Computed values

Compound  Symmetry  System  Theory  Work function [eV]
ScHf₃Si₄  Pm, no. 6  (001) surface plane, top layer Sc, then Si  DFT (r2SCAN)  2.36
NbRhGe  Pnma, no. 62  (001) surface plane, top layer Rh, then Ge  DFT (r2SCAN)  4.36
Ir₂Si  Pnma, no. 62  (100) surface plane, top layer Si, then Ir  DFT (r2SCAN)  4.94
Hf₃P₂  Pnma, no. 62  (001) surface plane, top layer a half-occupied layer of P, then Hf  DFT (r2SCAN)  3.71
Bi₂Pt₂O₇ pyrochlore  -  (110) surface plane, top layer BiPtO₃, then 2 O  DFT (r2SCAN)  5.15
Cu₂SiSe₃  Cc, no. 9  (001) surface plane, top layer a half-occupied layer of Se, then 2 Se  DFT (r2SCAN)  5.66
Co3Ga2Ge2  Immm  (001) surface, ending in half a plane of Co over Ga  DFT (r2SCAN)  4.24
BaCu₉Ge₄  I4/mcm, no. 140  (101) surface plane, top layer Cu₂Ge, then Cu₂Ge and Cu  DFT (r2SCAN)  4.65
Ti₃VN₄  Pm-3m, no. 221  (210) surface plane, top layer Ti₂N₂, then TiVN₂  DFT (r2SCAN)  2.90
Sc4PtAg2In  R-3m  (10-11) surface, ending in Sc over Ag, Sc and Pt  DFT (r2SCAN)  3.42
TmCoGa₅  P4/mmm, no. 123  (001) surface plane, top layer TmGa, then 2 Ga  DFT (r2SCAN)  3.54
Fe₂CoAl  Immm, no. 71  (001) surface plane, top layer CoAl, then Fe  DFT (r2SCAN)  4.71